Simulation summary

HISS gives (V_O + F) near the interface of β-Ga₂O₃(2̄01) with overlying amorphous Al₂O₃ (distance from interface 1 into the amorphous Al₂O₃: 5.0 Å) (remark: one site in one model; shallow levels aren't counted) a stable charge across the gap of β-Ga2O3 of 1 e.